Calculated properties

LAK on r²SCAN geometries run on glassy InGaZnO4, O atom (neighbours Ga at 1.88 Å (which has 4 O), Zn at 1.98 Å (4 O), Zn at 2.05 Å (3 O), In at 2.42 Å (5 O); 2.87 Å from the defect) at an O vacancy (charge +1; the missing O was bonded to 1 In and 3 Zn; nearest metals Zn at 1.9 Å, Zn at 2.1 Å, In at 2.1 Å, Zn at 2.5 Å and Ga at 3.3 Å) (remark: a learned potential made the glass; it may ionize in a larger cell; this form is never the stable one in HSE06) finished: s-projected atomic spin population (PAW sphere) = 0.014 electrons, l = 1 projected spin population in the atom's PAW augmentation sphere = 0.045 electrons